rev-vdW-DF2 predicts that the elementary step Si3H8* → SiH3SiH2* + SiH3* over Co/Si-terminated CoSi(100) at an iPr-dad precoverage of 0.6 per nm² (1.56 nm² cell, iPr-dad: 1,4-diisopropyl-1,4-diazabutadiene) (remark: this method missed its lab check on clean surfaces' barriers) has an activation barrier for the back reaction starting from separately adsorbed products of 1.03 eV and an energy of the activated complex relative to the reactant in the gas phase of -3.14 eV.
RPBE//rev-vdW-DF2 gives the surface reaction HCOOH_ads → CHOH_ads + O_ads on Ru(0001) with 4.9 × 10¹⁴ cm⁻² of preadsorbed C2H5 (1.02 nm² cell) (remark: the layer rearranges into a higher form than its reference, and a lower one may exist; an adsorbed state may be short-lived; the layer has a lower arrangement that the search missed; the barrier may be too high, as the path starts above the reactants' lowest state; the search may have missed a lower arrangement of the layer) an activation barrier for the back reaction starting from separately adsorbed products of 1.32 eV.
RPBE//rev-vdW-DF2 predicts that the reaction SiH4* + F* → SiH3* + HF* on Mo(321) precovered with 10.8 F per nm² (1.11 nm² cell) (remark: the layer rearranges into a higher form than its reference, and a lower one may exist) has an activation barrier for the back reaction starting from separately adsorbed products of 1.29 eV.